Simulation summary

MgPbS₂Se₂Zn₂ [#8] by PET-OMat-S+D3(BJ) (machine-learned potential) => bulk modulus 52 GPa
Al₈As₃PSb₄ [#5] by PBEsol => calculated smallest direct gap 1.118 eV
Co₂La₆Pt [#162] by PBEsol => bulk modulus 22 GPa
AlN₈ScY₆ [#10] by r²SCAN+rVV10 (remark: doubtful) => electron effective mass 0.24 m_e
CrSb2Se6 [R3] by r²SCAN+rVV10 => density 5.514 g/cm³, mean distance to the nearest neighbour 2.577 Å, lattice constant a 6.491 Å, lattice constant c 19.05 Å, mean distance from the Sb site to its 4 nearest neighbours 2.724 Å
K₃Te₄V [#217] by HSE03 => calculated band gap 1.20 eV
C₆H₁₂S₂ [#2] by rVV10 (remark: doubtful) => electron effective mass 5.06 m_e
C10H10Cl2N2Pd [C2/m] by r²SCAN+rVV10 => formation energy -0.15 eV/atom
pyrochlore Lu₂O₇V₂ [#227], in the ferromagnetic phase by r2SCAN => formation energy -3.26 eV/atom
CuGe₂Ir₄Mn [#123] by PET-OMat-S (machine-learned potential) (remark: not the ground state) => bulk modulus 219 GPa
Au₇Ir [#225] by LDA => volume 16.5 Å³/atom
S₆SeSn₄Te [#160] by WC => hole mass (harmonic mean over directions) 1.026 m_e
Sc4CoPt3 [Pmm2] by MACE-MPA-0 (machine-learned potential) (remark: doubtful: it relaxed to a cell whose proportions differ from the given one's by over 8%) => formation energy -0.95 eV/atom
Au₂CoInPd [#156], -2% axial strain in the [0001] direction by r2SCAN => magnetic moment 0.00 μB/atom
Cd₅MgSe₄Te₂ [#156], +0.8% axial strain in the [112̄0] direction by r2SCAN => energy relative to the unstrained cell 0.204 meV/atom, uniaxial stress, positive in tension 0.331 GPa
BaMnO₂ [#152] by SevenNet-0 (machine-learned potential) => bulk modulus 66 GPa
Cu₂HfIn₂Ni₂Ti [#82] by r2SCAN => volume 15.6 Å³/atom
HfSHCl [R3m] by r2SCAN => calculated smallest direct gap 2.860 eV
CdPb₄S₄Te [#87], +0.5% axial strain in the [100] direction by PBEsol => electron effective mass 0.22 m_e
FeGe₂RhSr₂ [#115], lattice parameters set to Sr₂RhFeSi₂ values by PBEsol => magnetic moment 0.19 μB/atom
L12 Pt₃Ti, -1% axial strain in the [110] direction by PBEsol => calculated band gap 0.00 eV
C₆H₆N₂O₅ [#14], at 4 GPa by HSE06+D3 => calculated band gap 4.16 eV
Bi₃Sb₂Se [#71] by r2SCAN => bulk modulus 57 GPa
Ge3S4Te2 [P3m1] by rev-vdW-DF2 => calculated band gap 0.00 eV